First-principles data

[the study of a defect in HSE06 (with r²SCAN+rVV10's lattice and size correction)] Cl6 Mg3 S4 Se4 W4 in P3, S vacancy: HSE06 defect acceptor level above the VBM = 1.68 eV, deepest defect level from the nearest band edge (HSE06) = 0.60 eV
[the study of a defect in HSE06 (with r²SCAN+rVV10's lattice and size correction)] Br1 Cl1 I2 Zn2 in Cmc2₁, Zn-site Cr: HSE06 defect acceptor level above the VBM = 2.33 eV, deepest defect level from the nearest band edge (HSE06) = 0.79 eV
[a hydrogen-like model (on r²SCAN's band mass)] Ca3 O1 Pb1 in P6₃/mmc, interstitial H atom (remark: a hydrogen-like estimate): HSE06 defect acceptor level above the VBM = 0.00 eV, deepest defect level from the nearest band edge (HSE06) = 0.00 eV
[the study of a defect in HSE06 (with r²SCAN+rVV10's lattice and size correction)] SbAsPCl13 in Cmc21, S on P's site: HSE06 defect acceptor level above the VBM = 1.43 eV, deepest defect level from the nearest band edge (HSE06) = 1.43 eV, HSE06 dopant donor ionization energy EC − ED = 1.86 eV
[the study of a defect in HSE06 (on r²SCAN's structures)] LuZnAsO in P4/nmm, Ga on Zn's site: HSE06 defect acceptor level above the VBM = 1.32 eV, deepest defect level from the nearest band edge (HSE06) = 0.37 eV, Ga donor level below the conduction band minimum (HSE06) = 0.37 eV
[the study of a defect in HSE06 (with r²SCAN+rVV10's lattice and size correction)] wurtzite BeTe in P63mc, Sb on Te's site: HSE06 defect acceptor level above the VBM = 0.42 eV, deepest defect level from the nearest band edge (HSE06) = 0.42 eV
[the study of a defect in HSE06 (on r²SCAN+rVV10's structures)] Ga1 S3 Y1 in Ama2, interstitial H atom: HSE06 defect acceptor level above the VBM = 2.15 eV, deepest defect level from the nearest band edge (HSE06) = 0.70 eV, Hi donor depth below the CBM, calculated with the HSE06 hybrid functional = 0.70 eV